Calculations on rhombohedral RbTmS$_{2}$(0001) grown on cubic CeO$_{2}$(111) with r²SCAN+rVV10 yield an interface separation energy of 0.453 J/m^2, a minimum interfacial distance of 3.25 angstrom and a potential step due to the interface dipole of -3.01 eV.

With r²SCAN+rVV10, we obtain for a Cu$_{3}$Au(111)/Y$_{2}$Si$_{2}$O$_{7}$(111) stack an interfacial distance of 1.17 angstrom.

Calculations on Cmce BaB2Se6(001) on R-3m Ca2PI(0001), fit 2 with r²SCAN+rVV10 with HSE06 band edges yield a hole barrier from BaB$_{2}$Se$_{6}$ into Ca$_{2}$PI of -0.424 eV and an electron barrier from Ca$_{2}$PI into BaB$_{2}$Se$_{6}$ of -0.158 eV.

Calculations on hexagonal TiSe(10$\bar{1}$0) grown on cubic BaMoO$_{3}$(110) with r²SCAN+rVV10 yield an interface separation energy of 1.71 J/m^2, a minimum interfacial distance of 1.92 angstrom and a contact potential difference (CPD) of 0.479 eV.

With r²SCAN, we obtain for the a-SiO$_{2}$/Ti$_{3}$Zr interface (remark: a learned potential made the glass) a metal gate effective work function of 3.75 eV, an electrode work function (WF) after interface cleavage of 3.44 eV and an unrelaxed W$_{sep}$ of 3.68 J/m^2.

With r²SCAN+rVV10 with HSE06 band edges, we obtain for the rhombohedral BaSiF$_{6}$(10$\bar{1}$0)/rhombohedral SrZrN$_{2}$(10$\bar{1}$4) heterointerface a hole barrier from BaSiF$_{6}$ into SrZrN$_{2}$ of -7.02 eV and an electron barrier from SrZrN$_{2}$ into BaSiF$_{6}$ of 2.15 eV.

Calculations on pyrochlore Ca$_{2}$Nb$_{2}$O$_{7}$(110) grown on cubic GaSb(110) with r²SCAN+rVV10 yield an interface separation energy of 0.383 J/m^2 and a minimum interfacial distance of 1.94 angstrom.

Calculations on the MoSeS/ZrSeS vdW heterojunction with HSE06 with r²SCAN's spin-orbit shift yield a calculated band gap E$_{g}$ of ZrSeS of 1.38 eV and a calculated band gap E$_{g}$ of MoSeS of 1.94 eV.

With r²SCAN+rVV10, we obtain for monoclinic Pd$_{5}$B$_{2}$(100) grown on hexagonal Ru(10$\bar{1}$0), coincidence cell 3 an interface separation energy of 4.14 J/m^2, a minimum interfacial distance of 2.07 angstrom and a contact potential difference (CPD) of -0.0823 eV.

With r²SCAN+rVV10 with HSE06 band edges, we obtain for fcc Au(111) on a cubic Li$_{2}$Se(111) substrate (remark: this method failed a lab check: a barrier's change between two metals on one substrate) a Schottky barrier Φ$_{n}$ of 2.54 eV and a Schottky barrier Φ$_{p}$ of 1.14 eV.

Calculations on the interface of KNbO$_{3}$ with LaSc$_{0.75}$Ga$_{0.25}$O$_{3}$, coherently strained to (001)-oriented SrTiO$_{3}$ with a dielectric-dependent hybrid with spin–orbit coupling yield a hole barrier from KNbO3 into LaSc0.75Ga0.25O3 of -0.0773 eV, a calculated band gap E$_{g}$ of KNbO$_{3}$ of 2.98 eV and a calculated band gap E$_{g}$ of LaSc0.75Ga0.25O3 of 6.41 eV.

Calculations on Im-3m K(110) on Fm-3m K2Pt(110) with r²SCAN+rVV10 yield a minimum interfacial distance of 3.13 angstrom and a potential step due to the interface dipole of 0.243 eV.

Calculations on CaI2 on BiTeBr with HSE06 with r²SCAN's spin-orbit shift yield a calculated band gap E$_{g}$ of BiTeBr of 1.41 eV and a calculated band gap E$_{g}$ of CaI$_{2}$ of 4.65 eV.

With r²SCAN+rVV10, we obtain for fcc Au(111) grown on tetragonal MoO$_{2}$(100), coincidence cell 4 an interface separation energy of 0.553 J/m^2, a minimum interfacial distance of 2.39 angstrom and a contact potential difference (CPD) of -1.04 eV.

With r²SCAN+rVV10 with HSE06 band edges, we obtain for a RuAl(110)/SrO(001) stack a Schottky barrier Φ$_{n}$ of 1.77 eV.

With r²SCAN+rVV10, we obtain for orthorhombic GeSe(001) grown on cubic CdSe(110) an interface separation energy of 0.273 J/m^2, a minimum interfacial distance of 2.64 angstrom and a potential step due to the interface dipole of -0.0996 eV.

Calculations on P63/mmc GaS(0001) on Fm-3m MgO(100) with r²SCAN+rVV10 with HSE06 band edges yield a hole barrier from GaS into MgO of 0.127 eV and an electron barrier from MgO into GaS of -4.29 eV.

Calculations on tetragonal FePt(100) grown on cubic La$_{2}$Hf$_{2}$O$_{7}$(110) with r²SCAN+rVV10 (remark: this method failed a lab check: work of separation) yield an interface separation energy of 1.02 J/m^2.

Calculations on the CdCl$_{2}$/SnS$_{2}$ vdW heterojunction with r²SCAN+rVV10 with HSE06 band edges (remark: this method failed a lab check: barrier for holes) yield a hole barrier from SnS$_{2}$ into CdCl$_{2}$ of 1.54 eV.

Calculations on the interface of Al$_{0.3125}$Ga$_{0.6875}$As$_{0.0625}$P$_{0.9375}$ with Al$_{0.875}$In$_{0.125}$P, coherently strained to (110)-oriented GaP with HSE06 with spin–orbit coupling yield an electron barrier from Al0.3125Ga0.6875As0.0625P0.9375 into Al0.875In0.125P of -0.401 eV, a hole barrier from Al0.3125Ga0.6875As0.0625P0.9375 into Al0.875In0.125P of 0.272 eV, a calculated band gap E$_{g}$ of Al$_{0.3125}$Ga$_{0.6875}$As$_{0.0625}$P$_{0.9375}$ of 2.14 eV and a calculated band gap E$_{g}$ of Al0.875In0.125P of 2.01 eV.

With r²SCAN+rVV10, we obtain for orthorhombic Bi$_{2}$GeO$_{5}$(100) grown on trigonal CaI$_{2}$(0001) an interface separation energy of 0.236 J/m^2, a minimum interfacial distance of 3.39 angstrom and a potential step due to the interface dipole of 0.383 eV.

With r²SCAN, we obtain for intermetallic Ca$_{3}$Hg$_{2}$ (space group P4/mbm, #127) a bulk elastic modulus of 34 GPa.

Calculations on a CuZn(110)/Y$_{2}$SiO$_{5}$(001) stack with r²SCAN+rVV10 (remark: this method failed a lab check: a work of adhesion's change between two substrates) yield a work of interfacial separation per unit area of 1.30 J/m^2, a W$_{adh}$ (upper limit 2 × metal surface energy) of 1.30 J/m^2 and a wetting angle θ of 101 deg.

With r²SCAN+rVV10 with HSE06 band edges, we obtain for the monoclinic SrGeO$_{3}$(10$\bar{1}$)/rhombohedral Sb$_{2}$Te$_{3}$(0001) heterointerface a hole barrier from SrGeO$_{3}$ into Sb$_{2}$Te$_{3}$ of -3.33 eV and an electron barrier from Sb$_{2}$Te$_{3}$ into SrGeO$_{3}$ of 1.73 eV.

With r²SCAN, we obtain for scandium oxide (Sc$_{2}$O) (space group Fd$\bar{3}$m, #227) a bulk elastic modulus of 109 GPa.

With r²SCAN+rVV10, we obtain for rhombohedral Sb$_{2}$Te$_{2}$Se(0001) grown on tetragonal SnO$_{2}$(101) an interface separation energy of 0.429 J/m^2, a minimum interfacial distance of 2.85 angstrom and a potential step due to the interface dipole of -0.980 eV.

Calculations on rhombohedral InSe(0001) grown on cubic CdS(111)B, coincidence cell 2 with r²SCAN+rVV10 yield an interface separation energy of 0.410 J/m^2, a minimum interfacial distance of 2.63 angstrom and a potential step due to the interface dipole of -0.259 eV.

With r²SCAN+rVV10, we obtain for cubic LaSn$_{3}$(100) grown on orthorhombic CaTi$_{2}$O$_{4}$(001) an interface separation energy of 1.73 J/m^2, a minimum interfacial distance of 2.33 angstrom and a contact potential difference (CPD) of 0.516 eV.

Calculations on hexagonal TiB$_{2}$(10$\bar{1}$2) grown on orthorhombic Na$_{2}$PtO$_{2}$(001) with r²SCAN+rVV10 (remark: this method failed a lab check: work of separation) yield an interface separation energy of 1.37 J/m^2.

Calculations on P63mc ZnO(10-10) on P63/mmc MoTe2(0001) with r²SCAN+rVV10 yield an interface separation energy of 0.538 J/m^2, a minimum interfacial distance of 3.02 angstrom and a potential step due to the interface dipole of 0.512 eV.

With r²SCAN+rVV10 with HSE06 band edges, we obtain for the orthorhombic Te$_{2}$SO$_{7}$(010)/cubic BaSnO$_{3}$(100) heterointerface a hole barrier from Te$_{2}$SO$_{7}$ into BaSnO$_{3}$ of -3.10 eV and an electron barrier from BaSnO$_{3}$ into Te$_{2}$SO$_{7}$ of -0.859 eV.

Calculations on an Ag(111)/N-terminated MoN(11$\bar{2}$0) stack with r²SCAN+rVV10 yield a work of interfacial separation per unit area of 1.07 J/m^2, a W$_{adh}$ (upper limit 2 × metal surface energy) of 1.07 J/m^2, a wetting angle θ of 97.7 deg and an interfacial distance of 1.63 angstrom.